{"formula": "monoclinic Ba2HfLaO6", "sg": "C2/m, #12", "case": "Sc_Hf center, 1/4 substitution", "xc": "DFT-HSE06", "density of states within about 0.4 eV of the Fermi level [states/eV per atom]": 0.743}
{"formula": "orthorhombic Ir2Si", "sg": "Pnma, #62", "case": "Sb_Si center, 1/8 substitution", "xc": "DFT-PBEsol", "density of states within about 0.4 eV of the Fermi level [states/eV per atom]": 0.513}
{"formula": "tetragonal La2O2Zn", "sg": "I4/mmm, #139", "xc": "SG4", "density of states within about 0.4 eV of the Fermi level [states/eV per atom]": 0.570}
{"formula": "Ca3Cu2Ga9", "sg": "C2/m", "case": "neutral Ga vacancy (8-fold site), 28-atom cell", "xc": "AM05", "density of states within about 0.4 eV of the Fermi level [states/eV per atom]": 0.320}
{"formula": "NbMo3S4Se4", "sg": "P-6m2", "case": "Cl substituting for Se (next to 3 Nb), 1 in 16", "xc": "HSE06+D3(BJ)", "density of states within about 0.4 eV of the Fermi level [states/eV per atom]": 0.122}
{"formula": "trigonal ordered PtS0.2Se1.8", "sg": "P3m1, #156", "xc": "HSE06+D3(BJ)", "density of states within about 0.4 eV of the Fermi level [states/eV per atom]": 0.129}
{"formula": "PdNi2Ge4", "sg": "R-3m", "case": "neutral Ge vacancy (10-fold site), 28-atom cell", "xc": "HISS", "density of states within about 0.4 eV of the Fermi level [states/eV per atom]": 0.253}
{"formula": "orthorhombic Mo2S8TaZr", "sg": "Pmm2, #25", "xc": "r²SCAN+D3(BJ)", "density of states within about 0.4 eV of the Fermi level [states/eV per atom]": 0.476}
{"formula": "tetragonal Al4FeMn", "sg": "P4/mmm, #123", "case": "Cu_Mn center, 1/4 substitution", "xc": "DFT-r2SCAN", "density of states within about 0.4 eV of the Fermi level [states/eV per atom]": 0.295, "spin polarisation near the Fermi level [%]": -41.85, "net spin moment of the cell [μB]": 2.747, "largest spin moment on one atom [μB]": 1.566}
{"formula": "monoclinic Co5Ni4Ru", "sg": "Pm, #6", "case": "Mn_Co center (site 3 of 5), 10% Mn substitution", "xc": "DFT-PBEsol", "density of states within about 0.4 eV of the Fermi level [states/eV per atom]": 1.188, "spin polarisation near the Fermi level [%]": -16.94, "net spin moment of the cell [μB]": 22.91, "largest spin moment on one atom [μB]": 2.601}
{"formula": "Cr5Al8", "sg": "R3m", "xc": "DFT-r2SCAN", "remark": "doubtful", "density of states within about 0.4 eV of the Fermi level [states/eV per atom]": 0.507, "spin polarisation near the Fermi level [%]": -24.26, "largest spin moment on one atom [μB]": 2.225}
{"formula": "tetragonal MnO8SnSr4", "sg": "P4/mmm, #123", "case": "N_O center (next to 1 Sn), 1/16 substitution", "xc": "DFT-PBEsol", "remark": "not the ground state", "density of states within about 0.4 eV of the Fermi level [states/eV per atom]": 0.253, "net spin moment of the cell [μB]": 5, "largest spin moment on one atom [μB]": 2.476}